{"formula": "Co3PtAl4", "sg": "R3, #146", "xc": "r²SCAN", "theoretical density [g/cc]": 7.835, "mean NN distance [angstrom]": 2.402, "unit-cell edge length a [angstrom]": 6.603, "lattice parameter c [angstrom]": 8.079, "average nearest-neighbor distance around Pt (CN = 7) [angstrom]": 2.538, "average nearest-neighbor distance around Co (CN = 7) [angstrom]": 2.491}
{"formula": "Mg2Cd2Se3S", "sg": "Imm2", "xc": "r²SCAN", "remark": "doubtful", "effective mass of electrons [m_e]": 0.30}